Crystal; Symmetry; Case; Functional; E_vac − EF [eV]
Ge2Ru; -; (111)-cut slab, t ≈ 14 Å, outermost Ge atoms replaced with Ir; DFT-PBEsol; 5.6
ordered W0.5Mo0.5Te2; -; nanosheet; DFT-r2SCAN; 4.6
TaW; Cmme; (010) facet, 11.5 Å thick layer; DFT (LDA); 5.1
Cu2Te2Tl; I4/mmm; (100) facet, 7.8 Å thick layer; DFT-r2SCAN; 5.1